Computed values

When the Bi_Sn defect in Zn2SnSiO6 [C2] (1 in 4) is calculated with mBJ, the total magnetization of the cell is 1 Bohr magnetons and the maximum local spin moment is 0.284 Bohr magnetons. When a neutral Re-on-S antisite (site 4 of 4) in W2VReS8 [Imm2] (24-atom cell) is calculated with r²SCAN, the total magnetization of the cell is 3 Bohr magnetons and the maximum local spin moment is 2.427 Bohr magnetons. When the neutral Ti_i defect in Zr2TiGeO8 [C222] (48-atom cell) is calculated with DD-r2SCANH, the total magnetization of the cell is 2 Bohr magnetons. When Zr substituting for Er in RbErO2 [R-3m] (1 in 7) is calculated with OFR2, the total magnetization of the cell is 17 Bohr magnetons and the maximum local spin moment is 2.738 Bohr magnetons. When Se substituting for I (site 1 of 2) in CuFeBr2I2 [P1] (1 in 8) is calculated with PBEsol, the total magnetization of the cell is 1 Bohr magnetons and the maximum local spin moment is 3.466 Bohr magnetons. When the Co_Pd defect in Mg5PdZn2 [Fmmm] (1 in 8) is calculated with r²SCAN (remark: doubtful), the total magnetization of the cell is 1.919 Bohr magnetons and the maximum local spin moment is 1.944 Bohr magnetons. We ran LDA on the Al_Fe defect in FePO4 [C2221] (1 in 4) (remark: not the ground state) and found that its total magnetization of the cell is 15 Bohr magnetons and its maximum local spin moment is 4.073 Bohr magnetons. We ran r²SCAN on the Br_O defect in gamma-Mg2GeO4 (1 in 32) and found that its total magnetization of the cell is 1 Bohr magnetons and its maximum local spin moment is 0.141 Bohr magnetons. We ran Hartree-Fock on the Si_N defect in CaMg2N2 [P-3m1] (1 in 12) and found that its total magnetization of the cell is 1 Bohr magnetons and its maximum local spin moment is 0.306 Bohr magnetons. We ran TM on a neutral Ge vacancy (next to 3 Ge and 1 Si) in SnGe5Si8 [Cm] (42-atom cell) (remark: doubtful: the moment doesn't fit the electron count, so bands are partly filled on this k-mesh) and found that its total magnetization of the cell is 1.164 Bohr magnetons and its maximum local spin moment is 0.167 Bohr magnetons. We ran PBEsol+SOC on the Eu_Rb defect (next to 8 Rb and 6 Sb) in Rb5CuSb2 [R-3m] (1 in 20) (remark: doubtful) and found that its total magnetization of the cell is 7.712 Bohr magnetons, its maximum local spin moment is 6.711 Bohr magnetons and its maximum absolute local orbital moment is 0.132 Bohr magnetons. We ran LDA+U on the Sn_P defect in BaNi2P2O8 [R-3] (1 in 8) (remark: not the ground state) and found that its total magnetization of the cell is 15 Bohr magnetons and its maximum local spin moment is 1.708 Bohr magnetons.